Computed values

Compound, Space group, System, Theory, Result
BaAu2F12, P-4m2, holes, HSE06 + spin-orbit coupling, Seebeck coefficient at 900 K (doping 1e+18 per cm³) 815 μV/K; Seebeck coefficient at 900 K (doping 1e+19 per cm³) 616 μV/K; Seebeck coefficient at 900 K (doping 1e+20 per cm³) 418 μV/K; Seebeck coefficient at 900 K (doping 1e+21 per cm³) 219 μV/K
Ti2In2N, R-3m, -, r²SCAN, plasma energy (a) 4.3 eV; plasma energy (c) 2.5 eV